Calculated properties

crystal	symmetry	method	G [GPa]	modulus of elasticity [GPa]
YSc6Se8	P63mc	r2SCAN	47	116